Computed values

Q: What does r2SCAN+rVV10 give for KHo2CuSe4 in Cmcm?
A: The stiffness coefficient c44 is 21.4 GPa, the stiffness coefficient c55 is 29.1 GPa and the stiffness coefficient c66 is 44.1 GPa.

Q: What does DFT (r2SCAN) give for AgTi2S4 in Fd-3m?
A: The shear modulus μ is 25.2 GPa, the elastic modulus is 69.1 GPa, the Poisson's ratio is 0.37, the ρ is 4.02 g/cm3, the modulus of hydrostatic compression is 87.1 GPa and the universal anisotropy index A^U is 0.50.

Q: What does r2SCAN+rVV10 give for C3H5Cl3MnN2 in C2/c?
A: The electric field gradient (EFG) V_zz at manganese nuclei is -1.78 ×10²¹ V/m², the η_Q(Mn) is 0.61, the magnitude of C_Q(Mn) is 14.2 MHz and the max. NQR freq. (Mn) is 4.01 MHz.

Q: What does DFT (r2SCAN) give for Pd4Ag3Zn in I4/mmm?
A: The magnitude of C_Q(Zn) is 0.865 MHz and the max. NQR freq. (Zn) is 0.260 MHz.

Task: estimate the r2SCAN+U shifted to the HSE06 gap result for pseudobrookite iron(III) titanate.
Answer: direct absorption edge (α = 1 μm⁻¹) 3.66 eV, calculated E_onset − E_g 0.10 eV, direct absorption edge (α = 10 μm⁻¹) 3.89 eV, direct contribution to the absorption coefficient at 589 nm 0.00 per μm and ideal PCE at 0.5 μm absorber thickness (direct transitions only) 0.7 %

Task: estimate the DFT (r2SCAN) result for La3Fe2Sn4 in C2/m.
Answer: lanthanum 5d occupation number per atom 2.2, centre of gravity of the occupied La 5d states with respect to the Fermi energy -1.99 eV, lanthanum 4f occupation number per atom 0.1, centre of gravity of the occupied La 4f states with respect to the Fermi energy -1.46 eV, iron 3d occupation number per atom 6.7 and centre of gravity of the occupied Fe 3d states with respect to the Fermi energy -2.59 eV

Q: What does r2SCAN+rVV10 give for K3PuSb2Se6 in C2/m?
A: The enthalpy of formation is -1.14 eV/atom.

Task: estimate the DFT (r2SCAN) result for Pd9AuSn2 in P4/mmm.
Answer: g(E_F) 0.73 per eV per atom

Q: What does DFT (r2SCAN) give for HfRuP in P-62m?
A: The plasma frequency ω_p is 2.99 eV, the rms band velocity at the Fermi level is 2.61 ×10⁵ m/s, the interconnect figure of merit ρλ is 16.2 ×10⁻¹⁶ Ω m², the smallest principal plasma frequency is 1.95 eV, the plasma frequency along the direction where it is highest is 4.37 eV and the ρ × λ (best axis) is 7.89 ×10⁻¹⁶ Ω m².

Q: What does DFT (r2SCAN) give for the 119Sn Mössbauer spectrum of Y2Rh5Zn2Sn in P4/mbm?
A: The Sn Mössbauer shift δ (w.r.t. CaSnO3 or SnO2) is 1.42 mm/s, the Sn quadrupole splitting is -0.12 mm/s, the electric field gradient (EFG) V_zz at tin nuclei is 1.42 ×10²¹ V/m² and the η_Q(Sn) is 0.00.

Task: estimate the hybrid DFT (HSE06) result for CrW3(PO4)6 in P1.
Answer: calculated E_gap 1.49 eV

Task: estimate the r2SCAN with spin–orbit coupling result for K2PbSnTe4 in I-42m.
Answer: valence-band spin splitting Δ_v 2 meV and spin-orbit-induced spin splitting in the conduction band 71 meV

Q: What does DFT (r2SCAN) give for Sc2IrGe2 in C2/m?
A: The volume-normalised absorption cross-section of a small spherical particle in water over 400–700 nm is 13 μm²/μm³ and the volume-normalised absorption cross-section of a small spherical particle in water over 700–1350 nm is 5.7 μm²/μm³.

Task: estimate the r2SCAN+rVV10 result for W2MoSe6 in P-6m2.
Answer: calculated direct band gap deformation potential ∂E_g,dir/∂ln V -0.98 eV and modulus of hydrostatic compression 34.8 GPa

Q: What does r2SCAN+rVV10 give for C16H12Cl3NO3 in P-1?
A: The average C Bader charge is 0.27 e, the average H Bader charge is 0.09 e, the average O Bader charge is -1.20 e, the average N Bader charge is -1.28 e and the average Cl Bader charge is -0.17 e.

Task: estimate the r2SCAN+rVV10 result for K2SiS3 (potassium metathiosilicate) in C2/m.
Answer: energy above the convex hull 0.0 meV/atom, cohesive energy of the solid 3.96 eV/atom and ρ 2.11 g/cm3